{"compound": "orthorhombic Zr4CN3", "space_group": "No. 65", "system": "+1% uniaxial strain along [001]", "method": "DFT-PBE", "lattice parameter a [angstrom]": 6.523, "lattice parameter b [angstrom]": 9.234, "c lattice constant [angstrom]": 3.305, "density [g/cm3]": 6.990, "average nearest-neighbor distance [angstrom]": 2.304, "smallest first-neighbour distance of zirconium [angstrom]": 2.292}
{"compound": "tetragonal Ag6InSn intermetallic", "space_group": "No. 123", "system": "+2% biaxial strain in the (001) plane", "method": "DFT (LDA)", "lattice parameter a [angstrom]": 5.902, "c lattice constant [angstrom]": 4.010, "density [g/cm3]": 10.47, "average nearest-neighbor distance [angstrom]": 2.887, "smallest first-neighbour distance of tin [angstrom]": 2.907, "maximum first-shell bond length around tin [angstrom]": 2.951}
{"compound": "hexagonal Pt6Ge2Si", "space_group": "No. 189", "system": "+2% uniaxial strain along [1-100]", "method": "DFT (LDA)", "lattice parameter a [angstrom]": 6.673, "c lattice constant [angstrom]": 3.490, "density [g/cm3]": 16.82, "average nearest-neighbor distance [angstrom]": 2.459, "smallest first-neighbour distance of germanium [angstrom]": 2.427, "maximum first-shell bond length around germanium [angstrom]": 2.742}
{"compound": "tetragonal ScSbGe2Te2", "space_group": "No. 99", "method": "DFT-PBEsol", "lattice parameter a [angstrom]": 3.914, "c lattice constant [angstrom]": 9.066, "density [g/cm3]": 6.781, "average nearest-neighbor distance [angstrom]": 2.899, "smallest first-neighbour distance of germanium [angstrom]": 2.768, "maximum first-shell bond length around germanium [angstrom]": 2.942}
{"compound": "orthorhombic titanium molybdenum chromium boride (TiMo2CrB4)", "space_group": "No. 38", "system": "+1% biaxial strain in the (100) plane", "method": "DFT-PBE", "lattice parameter a [angstrom]": 6.051, "lattice parameter b [angstrom]": 3.150, "c lattice constant [angstrom]": 8.415, "density [g/cm3]": 6.937, "average nearest-neighbor distance [angstrom]": 2.049, "smallest first-neighbour distance of molybdenum [angstrom]": 2.292}
{"compound": "MnCoNi6", "space_group": "P4/mmm", "system": "-1% uniaxial strain along [110]", "method": "DFT-PBEsol", "lattice parameter a [angstrom]": 3.468, "c lattice constant [angstrom]": 7.043, "density [g/cm3]": 9.138, "average nearest-neighbor distance [angstrom]": 2.440, "smallest first-neighbour distance of manganese [angstrom]": 2.440, "maximum first-shell bond length around manganese [angstrom]": 2.499}
{"compound": "monoclinic scandium bismuth iron oxide (Sc2BiFeO6)", "space_group": "No. 8", "method": "DFT-PBEsol", "lattice parameter a [angstrom]": 8.367, "lattice parameter b [angstrom]": 6.006, "c lattice constant [angstrom]": 6.745, "density [g/cm3]": 4.416, "average nearest-neighbor distance [angstrom]": 1.938, "β (conventional cell) [degrees]": 90.17}
{"compound": "monoclinic Zn3S2Se", "space_group": "No. 8", "system": "-0.8% uniaxial strain along [100]", "method": "DFT (r2SCAN)", "lattice parameter a [angstrom]": 14.26, "lattice parameter b [angstrom]": 3.877, "c lattice constant [angstrom]": 9.261, "density [g/cm3]": 4.573, "average nearest-neighbor distance [angstrom]": 2.347, "smallest first-neighbour distance of selenium [angstrom]": 2.414}
{"compound": "rhombohedral Ti2Hf2CN3", "space_group": "No. 166", "method": "DFT-PBE", "lattice parameter a [angstrom]": 3.150, "c lattice constant [angstrom]": 30.44, "density [g/cm3]": 9.651, "average nearest-neighbor distance [angstrom]": 2.205, "smallest first-neighbour distance of titanium [angstrom]": 2.151, "maximum first-shell bond length around titanium [angstrom]": 2.206}
{"compound": "tetragonal Mn2PCl", "space_group": "No. 99", "method": "rev-vdW-DF2", "lattice parameter a [angstrom]": 3.861, "c lattice constant [angstrom]": 5.134, "density [g/cm3]": 3.824, "average nearest-neighbor distance [angstrom]": 2.354}
{"compound": "LaIn2N3", "space_group": "P-3m1", "method": "DFT-PBEsol", "lattice parameter a [angstrom]": 3.478, "c lattice constant [angstrom]": 8.163, "density [g/cm3]": 7.974, "average nearest-neighbor distance [angstrom]": 2.407}
{"compound": "trigonal GeSi2", "space_group": "No. 164", "method": "DFT-PBE", "lattice parameter a [angstrom]": 3.926, "c lattice constant [angstrom]": 9.613, "density [g/cm3]": 3.333, "average nearest-neighbor distance [angstrom]": 2.386}
{"compound": "Li2TaNbO6", "space_group": "Fm-3m", "system": "at 2.5 GPa", "method": "DFT (LDA)", "lattice parameter a [angstrom]": 7.783, "density [g/cm3]": 5.406, "average nearest-neighbor distance [angstrom]": 2.105, "mean distance between the lithium site and the 12 closest atoms [angstrom]": 2.752}
{"compound": "3R-moly disulfide", "space_group": "No. 160", "system": "-1% uniaxial strain along [0001]", "method": "PBE+D3(BJ)", "lattice parameter a [angstrom]": 3.154, "c lattice constant [angstrom]": 17.78, "density [g/cm3]": 5.207, "average nearest-neighbor distance [angstrom]": 2.398, "smallest first-neighbour distance of sulfur [angstrom]": 2.398, "maximum first-shell bond length around sulfur [angstrom]": 2.399, "expt.": "unstrained MoS2 (3R, R3m): a = 3.16, c = 18.33 Å, density 5.0098 g/cm³ (single crystal)"}
{"compound": "trigonal Co3Pd intermetallic", "space_group": "No. 164", "method": "DFT-PBEsol", "lattice parameter a [angstrom]": 2.560, "c lattice constant [angstrom]": 32.67, "density [g/cm3]": 10.14, "average nearest-neighbor distance [angstrom]": 2.474}
{"compound": "orthorhombic barium calcium titanium oxide (BaCaTi2O6)", "space_group": "No. 38", "method": "DFT (r2SCAN)", "lattice parameter a [angstrom]": 7.819, "lattice parameter b [angstrom]": 5.578, "c lattice constant [angstrom]": 5.617, "density [g/cm3]": 5.004, "average nearest-neighbor distance [angstrom]": 2.039}
{"compound": "rhombohedral sodium gold bromide (NaAuBr2)", "space_group": "No. 166", "method": "DFT (r2SCAN)", "lattice parameter a [angstrom]": 4.236, "c lattice constant [angstrom]": 19.42, "density [g/cm3]": 6.268, "average nearest-neighbor distance [angstrom]": 2.915, "smallest first-neighbour distance of sodium [angstrom]": 2.970, "maximum first-shell bond length around sodium [angstrom]": 2.970}
{"compound": "orthorhombic ordered W0.75Mo0.25C", "space_group": "No. 38", "system": "+2.25% uniaxial strain along [100]", "method": "DFT-PBE", "lattice parameter a [angstrom]": 2.988, "lattice parameter b [angstrom]": 5.667, "c lattice constant [angstrom]": 10.05, "density [g/cm3]": 13.58, "average nearest-neighbor distance [angstrom]": 2.200, "smallest first-neighbour distance of tungsten [angstrom]": 2.195}
{"compound": "rhombohedral scandium indium gallium oxide (Sc2InGaO6)", "space_group": "No. 146", "system": "-0.75% biaxial strain in the (0001) plane", "method": "DFT-PBEsol", "lattice parameter a [angstrom]": 5.261, "c lattice constant [angstrom]": 14.10, "density [g/cm3]": 5.460, "average nearest-neighbor distance [angstrom]": 2.010, "smallest first-neighbour distance of indium [angstrom]": 2.106, "maximum first-shell bond length around indium [angstrom]": 2.257}
{"compound": "rhombohedral magnesium zinc oxide (Mg6ZnO7)", "space_group": "No. 166", "method": "DFT-PBE", "lattice parameter a [angstrom]": 3.017, "c lattice constant [angstrom]": 51.67, "density [g/cm3]": 3.952, "average nearest-neighbor distance [angstrom]": 2.128}
{"compound": "rhombohedral Al2Te3 (dialuminum tritelluride)", "space_group": "No. 146", "method": "DFT-PBE", "lattice parameter a [angstrom]": 7.317, "c lattice constant [angstrom]": 21.16, "density [g/cm3]": 4.435, "average nearest-neighbor distance [angstrom]": 2.603, "smallest first-neighbour distance of tellurium [angstrom]": 2.538, "maximum first-shell bond length around tellurium [angstrom]": 3.012, "expt.": "Al2Te3 (hexagonal, P63mc): density 4.5 g/cm³"}
{"compound": "zirconium tin selenide (ZrSnSe4)", "system": "ultrathin sheet", "method": "DFT-PBEsol", "lattice parameter a [angstrom]": 3.708, "lattice parameter b [angstrom]": 6.698, "average nearest-neighbor distance [angstrom]": 2.685, "geometric thickness (center to center of the outermost atoms) [angstrom]": 3.199, "smallest first-neighbour distance of zirconium [angstrom]": 2.674, "maximum first-shell bond length around zirconium [angstrom]": 2.713}
{"compound": "orthorhombic Al2InAs2Sb", "space_group": "No. 44", "system": "-2% uniaxial strain along [001]", "method": "DFT (r2SCAN)", "lattice parameter a [angstrom]": 4.240, "lattice parameter b [angstrom]": 4.269, "c lattice constant [angstrom]": 17.56, "density [g/cm3]": 4.602, "average nearest-neighbor distance [angstrom]": 2.539, "smallest first-neighbour distance of indium [angstrom]": 2.632}
{"compound": "orthorhombic Al3Ga2P2As3", "space_group": "No. 44", "method": "DFT-PBE", "lattice parameter a [angstrom]": 3.992, "lattice parameter b [angstrom]": 19.95, "c lattice constant [angstrom]": 5.643, "density [g/cm3]": 3.748, "average nearest-neighbor distance [angstrom]": 2.420, "smallest first-neighbour distance of arsenic [angstrom]": 2.469}
{"compound": "GeSi7C8", "space_group": "R3m", "method": "DFT (r2SCAN)", "lattice parameter a [angstrom]": 3.097, "c lattice constant [angstrom]": 60.82, "density [g/cm3]": 3.602, "average nearest-neighbor distance [angstrom]": 1.890, "smallest first-neighbour distance of silicon [angstrom]": 1.881, "maximum first-shell bond length around silicon [angstrom]": 1.896}
{"compound": "C15 Au2Na", "system": "at 10 GPa", "method": "DFT-PBEsol", "lattice parameter a [angstrom]": 7.610, "density [g/cm3]": 12.57, "average nearest-neighbor distance [angstrom]": 2.845, "smallest first-neighbour distance of gold [angstrom]": 2.690, "maximum first-shell bond length around gold [angstrom]": 2.690, "ΔV/V [%]": -8.578, "expt.": "Au2Na (Cu2Mg type (C15), Fd-3m) at ambient pressure: a = 7.81 Å"}
{"compound": "CdHgCl2Br2", "space_group": "P21/m", "system": "-0.8% uniaxial strain along [010]", "method": "PBE+D3(BJ)", "lattice parameter a [angstrom]": 6.866, "lattice parameter b [angstrom]": 3.938, "c lattice constant [angstrom]": 12.44, "density [g/cm3]": 5.440, "average nearest-neighbor distance [angstrom]": 2.723, "smallest first-neighbour distance of cadmium [angstrom]": 2.664}
{"compound": "tetragonal TiW4Ru5 intermetallic", "space_group": "No. 123", "system": "+2.4% biaxial strain in the (001) plane", "method": "DFT (r2SCAN)", "lattice parameter a [angstrom]": 2.938, "c lattice constant [angstrom]": 17.45, "density [g/cm3]": 14.21, "average nearest-neighbor distance [angstrom]": 2.697, "smallest first-neighbour distance of tungsten [angstrom]": 2.732, "maximum first-shell bond length around tungsten [angstrom]": 2.938}
{"compound": "cubic ThFe2 intermetallic", "space_group": "No. 227", "system": "at 6 GPa", "method": "DFT (r2SCAN)", "lattice parameter a [angstrom]": 7.339, "density [g/cm3]": 11.55, "average nearest-neighbor distance [angstrom]": 2.744, "smallest first-neighbour distance of iron [angstrom]": 2.595, "maximum first-shell bond length around iron [angstrom]": 2.595, "ΔV/V [%]": -5.508}
{"compound": "rhombohedral zirconium tantalum aluminum carbide (ZrTa3AlC5)", "space_group": "No. 160", "method": "DFT (LDA)", "lattice parameter a [angstrom]": 3.137, "c lattice constant [angstrom]": 38.33, "density [g/cm3]": 11.00, "average nearest-neighbor distance [angstrom]": 2.204, "smallest first-neighbour distance of tantalum [angstrom]": 2.195, "maximum first-shell bond length around tantalum [angstrom]": 2.216}
{"compound": "orthorhombic Cd3SeTe2", "space_group": "No. 44", "system": "+1.5% biaxial strain in the (001) plane", "method": "DFT-PBEsol", "lattice parameter a [angstrom]": 4.570, "lattice parameter b [angstrom]": 13.70, "c lattice constant [angstrom]": 6.206, "density [g/cm3]": 5.739, "average nearest-neighbor distance [angstrom]": 2.706, "smallest first-neighbour distance of selenium [angstrom]": 2.648}
{"compound": "monoclinic hafnium zirconium titanium oxide (HfZr2TiO8)", "space_group": "No. 6", "system": "-0.5% biaxial strain in the (010) plane", "method": "DFT-PBE", "lattice parameter a [angstrom]": 5.380, "lattice parameter b [angstrom]": 3.467, "c lattice constant [angstrom]": 7.593, "density [g/cm3]": 6.490, "average nearest-neighbor distance [angstrom]": 2.030, "smallest first-neighbour distance of zirconium [angstrom]": 2.063}